Relaxed structures from a DFT study of interstitial O at the B core of the 90° Shockley partial in BAs (F-43m)

They can include metastable forms and reference structures, such as a clean host or a free molecule. Learned potentials proposed many of the starting structures, and made any amorphous part.

The defect in the dipole's cell (As288B288O, charge +2), relaxed in r2SCAN:
577
Lattice="16.5858 -16.6472 0.0114 18.557 16.6472 -0.0169 0 0 13.5337" pbc="T T T"
As 17.312 -14.203 0.025
B 19.225 -13.493 0.026
As 13.281 -11.437 0.018
As 19.141 -11.422 0.018
B 15.233 -10.736 0.02
B 21.06 -10.704 0.013
As 9.282 -8.67 0.019
As 15.202 -8.653 0.014
As 21.035 -8.65 0.01
B 11.254 -7.954 0.005
B 17.16 -7.965 0.014
As 17.183 -5.889 0.011
As 22.987 -5.921 0.003
B 24.933 -5.27 0.019
B 7.249 -5.176 0.012
B 13.271 -5.174 0.007
B 19.147 -5.203 0.008
As 24.967 -3.217 0.029
As 7.159 -3.082 0.008
As 13.365 -3.086 0.004
As 19.235 -3.129 0.006
B 21.206 -2.451 -0.001
B 3.202 -2.427 0.025
B 15.38 -2.413 0.006
As 15.627 -0.338 0.014
B 0.965 0.355 0.033
B 17.598 0.354 0.001
As 17.818 2.428 0.004
As 29.992 2.377 0.017
As 6.439 2.491 0.004
B 25.828 3.016 0.035
B 19.802 3.12 0.003
B 31.931 3.13 0.012
B 14.074 3.212 -0.001
As 25.852 5.138 0.016
As 19.901 5.196 0.004
As 14.11 5.251 0.001
B 16.047 5.915 0.001
B 21.881 5.876 0.008
B 27.84 5.851 0.006
As 10.248 7.962 -0.007
As 16.062 7.97 0.003
As 21.908 7.963 0.006
B 12.189 8.621 0.012
B 18.002 8.663 0.001
B 23.875 8.655 0.011
As 12.18 10.666 0.03
As 17.975 10.732 0
As 23.85 10.752 0.004
B 14.102 11.364 -0.005
B 19.911 11.433 0.001
As 19.826 13.509 0.002
B 15.936 14.175 -0.007
B 26.907 -2.589 0.108
As 2.96 -0.336 0.065
B 6.566 0.391 0.065
B 12.009 0.553 0.13
O 10.648 0.443 0.243
As 27.214 -0.592 0.412
B 9.585 0.521 1.131
As 29.487 -0.561 1.544
As 10.299 -2.985 1.601
As 9.249 2.587 1.575
As 14.398 -14.212 1.712
B 16.324 -13.499 1.716
As 16.229 -11.425 1.71
As 22.024 -11.395 1.699
B 12.253 -10.777 1.708
B 18.166 -10.73 1.71
As 12.236 -8.662 1.701
As 18.134 -8.658 1.704
As 23.926 -8.653 1.681
B 8.291 -7.959 1.711
B 14.212 -7.966 1.707
B 20.076 -7.964 1.703
B 25.873 -8.018 1.695
As 25.873 -5.985 1.704
As 14.235 -5.871 1.706
As 20.097 -5.899 1.7
As 8.287 -5.83 1.7
B 16.219 -5.194 1.704
B 22.047 -5.224 1.696
B 10.279 -5.116 1.656
As 22.118 -3.156 1.696
As 4.225 -3.104 1.721
As 16.311 -3.113 1.706
B 29.7 -2.588 1.696
B 24.069 -2.498 1.713
B 6.179 -2.367 1.738
B 12.405 -2.361 1.677
B 18.3 -2.426 1.699
As 18.51 -0.353 1.69
As 24.246 -0.412 1.681
B 20.505 0.341 1.666
B 33.22 0.347 1.685
B 14.767 0.368 1.733
As 14.935 2.448 1.702
As 20.76 2.412 1.688
As 3.616 2.457 1.715
B 28.869 2.985 1.704
B 16.891 3.13 1.7
B 22.791 3.076 1.691
B 5.497 3.197 1.697
B 11.173 3.227 1.663
As 28.827 5.126 1.696
As 16.981 5.202 1.696
As 22.865 5.169 1.696
As 11.198 5.272 1.683
B 24.864 5.836 1.717
B 13.142 5.91 1.692
B 18.94 5.893 1.696
B 7.353 5.96 1.651
As 13.154 7.958 1.703
As 18.97 7.969 1.695
As 24.879 7.959 1.704
B 15.089 8.644 1.695
B 20.927 8.663 1.696
As 15.068 10.704 1.696
As 20.905 10.746 1.695
B 16.99 11.413 1.692
B 22.858 11.456 1.698
As 16.911 13.483 1.687
B 18.821 14.198 1.692
As 18.602 16.291 1.7
B 27.804 -5.331 1.752
As 27.799 -3.3 1.796
As 12.826 -0.301 1.777
B 3.922 0.378 1.779
As 26.742 2.315 1.775
As 5.974 -0.27 1.886
B 26.199 0.281 1.939
As 9.812 -0.245 3.101
B 9.387 -2.311 3.313
As 32.269 -0.384 3.344
B 23.315 0.302 3.344
B 30.229 0.31 3.316
B 8.324 3.299 3.285
As 8.316 5.315 3.332
As 17.317 -14.202 3.409
B 19.228 -13.489 3.414
As 13.276 -11.444 3.399
As 19.141 -11.423 3.403
B 15.231 -10.741 3.4
B 21.062 -10.721 3.398
As 9.279 -8.676 3.4
As 15.201 -8.658 3.397
As 21.033 -8.665 3.392
B 17.16 -7.969 3.396
B 22.966 -7.987 3.38
B 11.249 -7.948 3.389
As 17.184 -5.893 3.393
As 22.973 -5.947 3.386
As 11.258 -5.826 3.374
B 24.915 -5.327 3.39
B 13.257 -5.162 3.399
B 19.146 -5.204 3.391
B 7.303 -5.109 3.402
As 24.932 -3.306 3.395
As 30.637 -3.214 3.407
As 13.321 -3.068 3.406
As 19.233 -3.132 3.388
As 7.284 -2.972 3.399
B 3.185 -2.432 3.405
B 15.357 -2.407 3.401
B 21.196 -2.449 3.385
As 21.366 -0.372 3.37
As 2.944 -0.341 3.426
As 15.603 -0.333 3.443
B 0.974 0.358 3.397
B 11.788 0.39 3.407
B 17.602 0.354 3.411
As 17.821 2.427 3.391
As 23.724 2.364 3.412
As 29.961 2.386 3.377
As 12.033 2.47 3.367
As 6.447 2.561 3.408
B 13.986 3.135 3.383
B 19.808 3.117 3.384
B 31.919 3.12 3.379
As 25.846 5.131 3.434
As 14.07 5.202 3.386
As 19.905 5.197 3.385
B 27.839 5.842 3.397
B 10.25 5.945 3.372
B 16.019 5.886 3.385
B 21.887 5.88 3.387
As 10.253 7.979 3.382
As 16.049 7.951 3.386
As 21.917 7.973 3.386
B 12.194 8.626 3.398
B 17.991 8.652 3.386
B 23.891 8.675 3.391
As 12.187 10.662 3.419
As 17.969 10.724 3.384
As 23.882 10.787 3.386
B 14.1 11.376 3.394
B 19.905 11.426 3.385
As 19.817 13.502 3.383
B 15.933 14.178 3.377
B 26.829 -2.602 3.504
B 25.817 3.008 3.476
B 6.909 0.569 3.709
As 26.518 -0.597 3.81
B 8.556 0.56 4.456
As 24.235 -0.571 4.926
As 9.185 2.527 4.946
B 33.209 0.347 5.048
B 7.36 5.958 5.045
As 14.383 -14.215 5.091
B 16.316 -13.504 5.098
As 16.224 -11.43 5.094
As 22.027 -11.387 5.099
B 12.277 -10.745 5.09
B 18.162 -10.734 5.094
As 18.129 -8.664 5.089
As 23.931 -8.651 5.071
As 12.25 -8.647 5.082
B 8.288 -7.964 5.093
B 14.22 -7.959 5.087
B 20.071 -7.974 5.085
B 25.873 -8.001 5.086
As 25.875 -5.966 5.094
As 14.241 -5.871 5.084
As 20.088 -5.914 5.082
As 8.288 -5.84 5.09
B 27.808 -5.314 5.122
B 16.223 -5.194 5.084
B 22.033 -5.248 5.078
B 10.273 -5.125 5.073
As 22.089 -3.198 5.076
As 4.214 -3.119 5.088
As 16.316 -3.117 5.084
As 10.291 -3.005 5.053
B 24.028 -2.585 5.072
B 29.659 -2.511 5.086
B 6.151 -2.366 5.089
B 18.305 -2.426 5.081
B 12.343 -2.349 5.114
As 18.52 -0.352 5.09
As 29.476 -0.414 5.055
B 20.495 0.346 5.071
B 3.829 0.374 5.125
B 14.595 0.371 5.132
As 14.897 2.439 5.084
As 20.747 2.418 5.081
As 3.621 2.463 5.095
B 16.871 3.121 5.077
B 22.761 3.098 5.083
B 28.951 3.088 5.096
B 5.506 3.216 5.103
B 11.129 3.169 5.055
As 11.179 5.229 5.061
As 16.971 5.195 5.077
As 22.855 5.182 5.083
As 28.876 5.178 5.084
B 13.124 5.893 5.077
B 18.934 5.886 5.076
B 24.85 5.859 5.101
As 13.149 7.944 5.086
As 18.967 7.963 5.076
As 24.873 7.968 5.087
B 15.086 8.633 5.077
B 20.925 8.656 5.078
As 15.072 10.689 5.077
As 20.902 10.74 5.075
B 16.99 11.414 5.075
B 22.854 11.445 5.077
As 16.916 13.487 5.071
B 18.828 14.2 5.074
As 18.614 16.292 5.064
As 27.797 -3.281 5.158
As 5.782 -0.283 5.184
As 12.507 -0.26 5.22
As 26.987 2.348 5.164
B 27.529 0.304 5.326
As 8.655 -0.26 6.441
B 9.134 -2.326 6.678
As 21.452 -0.381 6.724
As 32.345 -0.377 6.748
B 23.499 0.302 6.697
B 30.407 0.304 6.715
As 23.765 2.373 6.743
B 8.34 3.253 6.677
As 8.319 5.282 6.726
As 17.315 -14.202 6.792
B 19.228 -13.494 6.795
As 13.28 -11.437 6.785
As 19.144 -11.422 6.786
B 15.232 -10.736 6.786
B 21.062 -10.703 6.783
As 9.282 -8.672 6.786
As 15.201 -8.654 6.781
As 21.036 -8.65 6.778
B 11.254 -7.958 6.772
B 17.16 -7.966 6.78
B 22.975 -7.97 6.766
As 17.184 -5.89 6.777
As 22.988 -5.922 6.772
As 11.272 -5.848 6.756
B 24.934 -5.27 6.785
B 7.255 -5.167 6.78
B 13.266 -5.173 6.775
B 19.148 -5.205 6.774
As 24.968 -3.217 6.795
As 30.638 -3.229 6.761
As 7.184 -3.074 6.776
As 13.349 -3.085 6.771
As 19.237 -3.132 6.772
B 21.208 -2.453 6.765
B 3.205 -2.427 6.793
B 15.366 -2.414 6.772
As 2.971 -0.337 6.833
As 15.59 -0.339 6.777
B 0.971 0.356 6.8
B 17.577 0.353 6.764
As 17.808 2.425 6.769
As 29.991 2.378 6.783
As 6.481 2.491 6.783
As 12.07 2.549 6.784
B 25.829 3.016 6.802
B 19.796 3.119 6.769
B 31.93 3.131 6.778
B 14.008 3.174 6.769
As 25.852 5.137 6.783
As 14.083 5.225 6.771
As 19.898 5.195 6.77
B 27.84 5.85 6.773
B 10.249 5.937 6.752
B 16.026 5.901 6.769
B 21.879 5.876 6.774
As 10.252 7.97 6.759
As 16.055 7.961 6.77
As 21.908 7.963 6.773
B 12.191 8.63 6.779
B 17.996 8.658 6.768
B 23.876 8.657 6.778
As 12.182 10.67 6.796
As 17.974 10.73 6.767
As 23.857 10.755 6.772
B 14.103 11.368 6.761
B 19.91 11.432 6.768
As 19.828 13.509 6.768
B 15.935 14.177 6.759
B 26.907 -2.589 6.874
B 6.723 0.396 6.861
B 11.607 0.568 7.051
As 27.214 -0.592 7.178
B 9.953 0.565 7.773
As 29.487 -0.56 8.31
As 9.328 2.54 8.309
B 10.28 -5.117 8.423
As 10.306 -2.995 8.367
B 12.393 -2.351 8.447
As 18.516 -0.354 8.441
As 24.248 -0.412 8.448
B 20.509 0.341 8.424
B 33.216 0.348 8.449
B 11.184 3.299 8.448
B 7.36 5.954 8.42
As 14.397 -14.211 8.478
B 16.322 -13.498 8.481
As 16.228 -11.425 8.476
As 22.032 -11.397 8.464
B 12.253 -10.777 8.476
B 18.164 -10.729 8.474
As 12.235 -8.663 8.469
As 18.134 -8.658 8.47
As 23.931 -8.658 8.451
B 8.291 -7.958 8.478
B 14.212 -7.968 8.473
B 20.076 -7.963 8.469
B 25.874 -8.014 8.463
As 25.874 -5.984 8.472
As 14.235 -5.874 8.469
As 20.097 -5.899 8.466
As 8.29 -5.831 8.468
B 27.804 -5.328 8.519
B 16.219 -5.196 8.469
B 22.047 -5.223 8.464
As 22.119 -3.156 8.463
As 4.232 -3.102 8.486
As 16.311 -3.116 8.465
B 29.7 -2.587 8.462
B 24.07 -2.498 8.48
B 6.188 -2.363 8.5
B 18.301 -2.427 8.46
As 12.744 -0.279 8.511
B 3.939 0.377 8.537
B 14.715 0.367 8.481
As 26.742 2.314 8.542
As 14.917 2.443 8.46
As 20.761 2.412 8.45
As 3.626 2.457 8.478
B 28.869 2.985 8.472
B 16.879 3.127 8.462
B 22.792 3.076 8.455
B 5.507 3.196 8.461
As 28.827 5.125 8.464
As 16.975 5.199 8.46
As 22.866 5.169 8.461
As 11.208 5.304 8.457
B 24.864 5.837 8.483
B 13.146 5.929 8.462
B 18.936 5.892 8.461
As 13.161 7.967 8.469
As 18.969 7.968 8.46
As 24.879 7.959 8.47
B 15.091 8.652 8.462
B 20.926 8.663 8.462
As 15.071 10.708 8.462
As 20.907 10.747 8.461
B 16.991 11.416 8.458
B 22.859 11.458 8.464
As 16.911 13.484 8.452
B 18.819 14.199 8.456
As 18.596 16.291 8.46
As 27.799 -3.299 8.564
As 6.002 -0.267 8.638
B 26.2 0.281 8.707
As 9.858 -0.225 9.828
B 8.351 3.252 10.039
B 22.967 -7.988 10.145
As 11.26 -5.82 10.14
B 9.399 -2.291 10.07
As 21.366 -0.371 10.133
As 32.268 -0.384 10.109
B 23.315 0.303 10.109
B 30.229 0.309 10.083
As 17.827 2.428 10.147
As 29.961 2.386 10.144
As 12.049 2.486 10.128
B 19.811 3.119 10.145
B 31.918 3.12 10.146
As 14.076 5.21 10.15
As 19.907 5.198 10.148
As 8.329 5.286 10.094
B 10.251 5.955 10.143
As 17.969 10.725 10.149
As 19.815 13.501 10.146
B 15.933 14.179 10.143
As 17.314 -14.201 10.17
B 19.224 -13.486 10.171
As 13.276 -11.444 10.166
As 19.139 -11.422 10.165
B 15.231 -10.741 10.166
B 21.061 -10.72 10.159
As 9.28 -8.674 10.167
As 15.201 -8.658 10.163
As 21.033 -8.664 10.157
B 17.16 -7.968 10.162
B 11.249 -7.945 10.158
As 17.184 -5.892 10.158
As 22.973 -5.947 10.153
B 24.916 -5.327 10.157
B 13.26 -5.163 10.161
B 19.146 -5.204 10.157
B 7.305 -5.104 10.168
As 24.932 -3.305 10.163
As 30.637 -3.213 10.173
As 13.332 -3.07 10.159
As 19.233 -3.132 10.152
As 7.287 -2.966 10.165
B 3.18 -2.433 10.166
B 15.367 -2.407 10.161
B 21.196 -2.448 10.15
As 2.93 -0.342 10.17
As 15.631 -0.334 10.166
B 0.965 0.359 10.152
B 11.826 0.402 10.195
B 17.616 0.354 10.152
As 23.725 2.364 10.178
As 6.455 2.556 10.166
B 25.818 3.009 10.243
B 13.998 3.144 10.152
As 25.846 5.132 10.2
B 27.84 5.843 10.164
B 16.024 5.891 10.152
B 21.888 5.881 10.151
As 10.251 7.984 10.154
As 16.052 7.954 10.151
As 21.918 7.974 10.151
B 12.195 8.629 10.165
B 17.993 8.654 10.152
B 23.892 8.677 10.157
As 12.188 10.664 10.186
As 23.884 10.789 10.152
B 14.101 11.377 10.161
B 19.904 11.426 10.15
B 26.828 -2.602 10.272
B 6.882 0.557 10.451
As 26.519 -0.597 10.578
B 8.52 0.538 11.182
As 24.233 -0.57 11.694
As 9.198 2.504 11.732
As 23.931 -8.657 11.834
As 12.251 -8.645 11.849
B 20.07 -7.973 11.85
As 14.243 -5.87 11.848
As 20.087 -5.913 11.849
B 22.032 -5.247 11.844
B 10.277 -5.107 11.841
As 22.087 -3.196 11.843
As 16.322 -3.116 11.847
As 10.299 -2.967 11.818
B 24.027 -2.584 11.839
B 6.131 -2.368 11.847
B 18.308 -2.425 11.846
As 18.521 -0.35 11.849
As 29.477 -0.415 11.822
B 20.495 0.348 11.834
B 33.208 0.346 11.814
As 20.747 2.42 11.845
As 14.936 2.452 11.839
B 16.896 3.13 11.839
B 22.761 3.099 11.848
B 11.145 3.158 11.822
As 11.182 5.231 11.827
As 16.984 5.203 11.841
As 22.856 5.184 11.849
B 7.36 5.945 11.8
B 13.131 5.894 11.844
B 18.943 5.891 11.842
As 18.97 7.966 11.842
B 15.089 8.634 11.843
B 20.926 8.657 11.844
As 15.072 10.69 11.843
As 20.9 10.738 11.841
B 16.991 11.414 11.841
B 22.849 11.442 11.842
As 16.916 13.488 11.837
B 18.828 14.2 11.839
As 18.613 16.293 11.826
As 14.383 -14.215 11.858
B 16.315 -13.505 11.863
As 16.224 -11.43 11.86
As 22.021 -11.387 11.858
B 12.277 -10.745 11.858
B 18.161 -10.734 11.859
As 18.129 -8.663 11.855
B 8.291 -7.96 11.86
B 14.221 -7.958 11.853
B 25.871 -8.002 11.854
As 25.873 -5.966 11.863
As 8.29 -5.832 11.856
B 27.808 -5.316 11.889
B 16.225 -5.193 11.85
As 27.797 -3.281 11.926
As 4.201 -3.125 11.851
B 29.659 -2.512 11.853
B 12.384 -2.349 11.874
As 5.71 -0.289 11.907
As 12.716 -0.27 11.892
B 3.78 0.379 11.87
B 14.708 0.374 11.859
As 26.987 2.348 11.931
As 3.607 2.466 11.851
B 28.951 3.088 11.863
B 5.496 3.217 11.854
As 28.877 5.179 11.851
B 24.851 5.861 11.867
As 13.15 7.947 11.851
As 24.874 7.971 11.853
B 27.53 0.303 12.094
As 8.428 -0.305 13.187
B 9.112 -2.335 13.45
B 8.316 3.239 13.438
B 22.974 -7.971 13.529
As 11.274 -5.839 13.522
As 30.638 -3.23 13.528
As 21.446 -0.38 13.492
As 32.348 -0.377 13.516
B 23.495 0.303 13.465
B 30.408 0.303 13.483
As 23.763 2.374 13.51
As 12.164 2.607 13.521
As 8.303 5.279 13.488
B 10.243 5.918 13.517
